Computed values

When amorphous In81Ga19 oxide is calculated with r²SCAN+rVV10 (remark: a learned potential made the glass; this method failed its lab check; its conductivities tend to be low), the thermal conductivity at 600 K from Allen-Feldman theory is 0.906 W/mK. We ran r²SCAN+rVV10 on amorphous Si–Ca–Al–O (19.1 at.% Si, 10.3 at.% Ca, 8.8 at.% Al and 61.8 at.% O) (remark: a learned potential made the glass; this method failed its lab check; its conductivities tend to be low) and found that its thermal conductivity at 600 K from Allen-Feldman theory is 1.04 W/mK. When amorphous Sn–Si–Al–O (27 at.% Sn, 4.1 at.% Si, 2.7 at.% Al and 66.2 at.% O) is calculated with r²SCAN+rVV10 (remark: a learned potential made the glass; this method failed its lab check; its conductivities tend to be low), the thermal conductivity at 100 K from Allen-Feldman theory is 0.403 W/mK, the thermal conductivity at 150 K from Allen-Feldman theory is 0.542 W/mK, the thermal conductivity at 200 K from Allen-Feldman theory is 0.639 W/mK, the thermal conductivity at 250 K from Allen-Feldman theory is 0.708 W/mK, the thermal conductivity at 400 K from Allen-Feldman theory is 0.817 W/mK and the thermal conductivity at 500 K from Allen-Feldman theory is 0.850 W/mK. When amorphous In–Mg–O (37.4 at.% In, 3.3 at.% Mg and 59.3 at.% O) is calculated with r²SCAN+rVV10 (remark: a learned potential made the glass; this method failed its lab check; its conductivities tend to be low), the thermal conductivity at 600 K from Allen-Feldman theory is 0.907 W/mK.